DFT results

crystal  symmetry  theory  V/N [Å3/atom]
tetragonal TiWO₅  I4mm  PBE  18
tetragonal Sr₂TiHfO₆  P4/mmm  r2SCAN  13